First-principles data

| Formula | Space group | Case | Functional | Result |
|---|---|---|---|---|
| ordered AgCl0.75Br0.25 | I-42m | - | DFT-PBEsol | lowest optical-branch frequency at the BZ center (negative for an imaginary mode) 15.77 1/cm |
| Li3UO4 | I4/mmm | - | DFT-PBEsol | lowest optical-branch frequency at the BZ center (negative for an imaginary mode) 172.3 1/cm |
| D022 VAl3 | - | +1% (110) biaxial strain, out-of-plane dimension fixed | DFT (LDA) | lowest optical-branch frequency at the BZ center (negative for an imaginary mode) 216.0 1/cm |
| Ge3C | P-3m1 | on the lattice of Si3C | PET-OMAD-S (machine-learned potential) | lowest optical-branch frequency at the BZ center (negative for an imaginary mode) 41.45 1/cm |
| ordered GeS0.5Te0.5 | Pmn2_1 | - | rVV10 | lowest optical-branch frequency at the BZ center (negative for an imaginary mode) 25.13 1/cm |
| SnCl2 | C2/m | - | rVV10 | lowest optical-branch frequency at the BZ center (negative for an imaginary mode) 19.81 1/cm |
| Ba3FeNb2O9 | P-3m1 | - | DFT (r2SCAN) | lowest optical-branch frequency at the BZ center (negative for an imaginary mode) 81.83 1/cm |
| Ca3S2Te | P-3m1 | - | DFT-PBEsol | lowest optical-branch frequency at the BZ center (negative for an imaginary mode) 95.97 1/cm; mean electronic dielectric constant ε∞ 6.043; polarization-averaged long-wavelength refractive index 2.458 |
| NbSnS2Se2 | P-3m1 | +1.2% (0001) biaxial strain | r2SCAN+D3(BJ) | lowest optical-branch frequency at the BZ center (negative for an imaginary mode) 29.47 1/cm |
| LuTaO4 | Cmc2_1 | - | hybrid DFT (HSE06) | lowest optical-branch frequency at the BZ center (negative for an imaginary mode) 70.00 1/cm |
| HfTiSe2Te2 | P3m1 | +1% (0001) biaxial strain | rVV10 | lowest optical-branch frequency at the BZ center (negative for an imaginary mode) 22.34 1/cm |
| AlSnS2 | R-3m | - | PET-OMAD-S (machine-learned potential) | lowest optical-branch frequency at the BZ center (negative for an imaginary mode) -80.75 1/cm |